Calculated properties

crystal & symmetry & case & functional & remark & result \\
\hline
Ba$_2$N$_2$At & C2/c & - & r2SCAN+SOC & - & mean density of states in a window of roughly ±0.2 eV centred on E$_F$ 0.450 states/eV per atom \\
ScCrAs2 & R-3m & (11-20) surface, 3.8 Å film & mBEEF & - & mean density of states in a window of roughly ±0.2 eV centred on E$_F$ 0.436 states/eV per atom; degree of spin polarisation around E$_F$ 99.87 %; maximum spin magnetic moment on a single atom 3.296 μB \\
Ta$_2$WC$_3$(110) & I4/mmm & 8.8 Å slab & r2SCAN & - & mean density of states in a window of roughly ±0.2 eV centred on E$_F$ 0.420 states/eV per atom \\
CuAuSn(110) & F-43m & 4.3 Å slab & HSE06 & doubtful & mean density of states in a window of roughly ±0.2 eV centred on E$_F$ 0.581 states/eV per atom \\
MgPtPdAl & F-43m & (110) surface, 8.7 Å film & mBEEF & - & mean density of states in a window of roughly ±0.2 eV centred on E$_F$ 0.359 states/eV per atom \\
Nb$_2$Rh$_5$Pt$_5$(100) & C2/m & 10.4 Å slab & r2SCAN & - & mean density of states in a window of roughly ±0.2 eV centred on E$_F$ 1.046 states/eV per atom \\
RhNiCuGa(110) & F-43m & 8.2 Å slab & r2SCAN & doubtful & mean density of states in a window of roughly ±0.2 eV centred on E$_F$ 0.708 states/eV per atom \\
RuNi2Cu & R3m & (11-20) surface, 3.8 Å film & BLYP & doubtful & mean density of states in a window of roughly ±0.2 eV centred on E$_F$ 1.497 states/eV per atom \\
LaPdCuSn$_2$(010) & P2$_1$/m & 13.4 Å slab & r2SCAN+SOC & - & mean density of states in a window of roughly ±0.2 eV centred on E$_F$ 0.527 states/eV per atom \\
PdCd & P4/mmm & (110) surface, 6.4 Å film & PBEsol & - & mean density of states in a window of roughly ±0.2 eV centred on E$_F$ 0.390 states/eV per atom \\
Ir$_4$Al & - & (100)-oriented film, ~9 Å slab cut parallel to {310} of the cubic parent structure, with Pt occupying the outermost Ir sites & vdW-DF & - & mean density of states in a window of roughly ±0.2 eV centred on E$_F$ 0.831 states/eV per atom \\
Zr$_4$CSb$_2$As & - & (11-20)-oriented film, ca. 7 Å thick & PBEsol & - & mean density of states in a window of roughly ±0.2 eV centred on E$_F$ 0.641 states/eV per atom \\
TiCr$_2$ & - & (10-10)-oriented film, approximately 8 Å thick, with Mo on the outermost Cr sites & LDA & - & mean density of states in a window of roughly ±0.2 eV centred on E$_F$ 1.036 states/eV per atom \\
Hf2MoZn2 & Cmmm & (100) surface, 7.3 Å film & r2SCAN & doubtful & mean density of states in a window of roughly ±0.2 eV centred on E$_F$ 1.012 states/eV per atom \\
Ta$_4$CS$_5$(100) & C2/m & 7.3 Å slab & PBEsol & - & mean density of states in a window of roughly ±0.2 eV centred on E$_F$ 0.280 states/eV per atom \\
In2AlN2As & Imm2 & - & r2SCAN+SOC & - & mean density of states in a window of roughly ±0.2 eV centred on E$_F$ 0.032 states/eV per atom \\
TiRu$_3$P$_2$(110) & Pmc2$_1$ & 9.8 Å slab & vdW-DF3-opt2 & - & mean density of states in a window of roughly ±0.2 eV centred on E$_F$ 0.606 states/eV per atom \\
PdHg(001) & P2$_1$3 & 13.0 Å slab & r2SCAN+D3(BJ)-ATM+SOC & - & mean density of states in a window of roughly ±0.2 eV centred on E$_F$ 0.288 states/eV per atom \\
Mn$_3$Fe$_3$Ni$_4$(110) & P4/mmm & 6.9 Å slab & r2SCAN & - & mean density of states in a window of roughly ±0.2 eV centred on E$_F$ 0.777 states/eV per atom; degree of spin polarisation around E$_F$ -39.62 %; maximum spin magnetic moment on a single atom 4.073 μB \\
YPtPdIn & F-43m & - & rVV10 & - & mean density of states in a window of roughly ±0.2 eV centred on E$_F$ 0.486 states/eV per atom; average Fermi velocity 6.977 10⁵ m/s \\
rammelsbergite (NiAs2) & Pnnm & (100) surface, 4.7 Å film & r2SCAN+rVV10 & - & mean density of states in a window of roughly ±0.2 eV centred on E$_F$ 0.605 states/eV per atom \\
PtCu2 & P-3m1 & (10-10) surface, 6.9 Å film & TM & - & mean density of states in a window of roughly ±0.2 eV centred on E$_F$ 0.582 states/eV per atom \\
oP10-FeB$_4$(001) & - & 7.5 Å slab & r2SCAN & - & mean density of states in a window of roughly ±0.2 eV centred on E$_F$ 0.204 states/eV per atom; degree of spin polarisation around E$_F$ -1.25 %; maximum spin magnetic moment on a single atom 1.186 μB \\
YCoSb2 & P4/nmm & (100) surface, 8.5 Å film & PBEsol+SOC & - & mean density of states in a window of roughly ±0.2 eV centred on E$_F$ 0.649 states/eV per atom; maximum spin magnetic moment on a single atom 0.692 μB; magnitude of the largest atomic orbital magnetic moment 0.040 μB \\